compound & system & theory & remark & segregation energy from a substitutional site in bulk Ru (negative if bound) (most stable site) [eV] \\
\hline
Si at the (11-22)[1-100] symmetric tilt grain boundary in hcp Ru & one solute atom per 0.95 nm² & RPBE & the same calculation in r2SCAN missed its lab check & -0.32 \\